compound & space group & system & theory & E$_{vac}$ − E$_{F}$ [eV] \\
\hline
Y$_{3}$AlSe$_{2}$ (001) surface & Immm, #71 & 12.7 Å thin film & r²SCAN+rVV10 & 2.78 \\
NiCuTe & - & (001) surface slab, film thickness ~12 Å, plane indexed on the ordered lattice & MS-PBEl & 4.10 \\